Calculated properties

Sb4NI [P3m1] by LDA -> V/N 25.4 Å³/atom